DFT results

[r²SCAN] La3Ni2Ga7 in R-3m: unscreened Drude plasma energy = 4.16 eV, lowest of the three principal unscreened plasma energies = 3.89 eV, lowest plasmon frequency = 13.47 eV, solar absorptance of an opaque sample = 40 %, T_vis of a 10 nm film = 18 %, width of the hyperbolic region = 0.00 eV